{"compound": "amorphous SiO2 with 4.1 OH per nm²", "system": "reaction O-H* + AlMe2(OiPr) → O-AlMe(OiPr)* + CH4 (first ligand exchange), 1.45 nm² cell", "method": "transition-state theory on ωB97M-V//r²SCAN+rVV10", "remark": "r2SCAN+rVV10 missed its lab check on barriers; one patch of a glass that a learned potential made; the reference surface relaxed to a lower form", "log10 of the rate constant of crossing the barrier in s⁻¹ (from the adsorbed state, 100 °C)": 1.5, "log10 of the rate constant of crossing the barrier in s⁻¹ (from the adsorbed state, 200 °C)": 3.8, "log10 of the rate constant of crossing the barrier in s⁻¹ (from the adsorbed state, 300 °C)": 5.3, "log10 of the rate constant of crossing the barrier in s⁻¹ (from the adsorbed state, 400 °C)": 6.3}